Simulation summary

Compound; Method; Remark; Minimum adsorbate–surface Sc–Si distance [Å]; Shortest scandium-scandium bond from adsorbate to surface [Å]
atomic Sc adsorbed on Sc/Si-terminated ScSi(010) (axes c < a < b); rev-vdW-DF2; the program warned about an electronic state; 2.57; 3.31